[r2SCAN ΔSCF on r2SCAN+rVV10 geometries] (2×1)-reconstructed Si(100) surface with each dimer atom capped by one Cl, C atom (in CH3; bonded to 3 H, and to Si of the surface) of reacted AlHMe2 (split into CH4AlCl (with Cl from the slab, on Cl) and CH3 (on Si)), at a coverage of 0.85/nm² (remark: not checked against measurements; other products may be lower): core-level C 1s binding-energy shift (relative to C bonded to 3 H and Al in gaseous AlHMe2) = -0.64 eV, initial-state part of the C 1s shift (relative to C bonded to 3 H and Al in gaseous AlHMe2) = 1.46 eV, final-state (screening) part of the C 1s shift (relative to C bonded to 3 H and Al in gaseous AlHMe2) = -2.10 eV
[PBEsol ΔSCF on r2SCAN+rVV10 geometries] Ge(100)-(2×1), with one SH and one H on each dimer, and every SH on the same side of the row, C atom (in C2H5Zn; bonded to 2 H, C and Zn) of the adsorbed product of the step S-H* + ZnEt2 → S-ZnEt* + C2H6, coverage 0.78 per nm² (remark: not checked against measurements; the product may have lower forms): C 1s XPS binding-energy shift relative to C bonded to 2 H, C and Zn in gas-phase DEZn = -1.08 eV